Computed values

- orthorhombic Ag1 Ca1 Ni1 (Imma, no. 74): DFT-LDA near-Fermi-level density of states (DOS, window half-width ≈ 0.2 eV) 0.482 states/eV per atom
- BaRuIrGe2 (I-4m2): revTPSS near-Fermi-level density of states (DOS, window half-width ≈ 0.2 eV) 0.381 states/eV per atom
- orthorhombic Al5 Co1 (Pmmm, no. 47): HSE06 hybrid DFT near-Fermi-level density of states (DOS, window half-width ≈ 0.2 eV) 0.344 states/eV per atom, G$_{H}$ 56.17 GPa, E$_{VRH}$ 144.6 GPa, Poisson's ratio ν$_{H}$ in the Hill approximation 0.287, longitudinal sound speed in the polycrystalline material 7.100 km s⁻¹, v$_{t}$ (polycrystal) 3.881 km s⁻¹
- orthorhombic platinum silicide (Pnma, no. 62), +4.5% shear strain between [010] and [100]: r²SCAN+SOC near-Fermi-level density of states (DOS, window half-width ≈ 0.2 eV) 0.236 states/eV per atom, E$_{strain}$ 4.931 meV atom⁻¹, shear stress τ 2.275 GPa
- trigonal As2 Au1 La1 Zn1 (P3m1, no. 156): r²SCAN+D3(BJ)-ATM near-Fermi-level density of states (DOS, window half-width ≈ 0.2 eV) 0.043 states/eV per atom
- tetragonal Al2 Au1 Nb1 (P4/mmm, no. 123): DFT-LDA near-Fermi-level density of states (DOS, window half-width ≈ 0.2 eV) 0.368 states/eV per atom, ⟨v$_{F}$⟩ 5.054 10⁵ m/s
- Ti2Mo2C3 (I4/mmm): MS-B86bl near-Fermi-level density of states (DOS, window half-width ≈ 0.2 eV) 0.519 states/eV per atom
- NbNi2Sn (Fm-3m): DFT-LDA near-Fermi-level density of states (DOS, window half-width ≈ 0.2 eV) 0.580 states/eV per atom, ⟨v$_{F}$⟩ 4.010 10⁵ m/s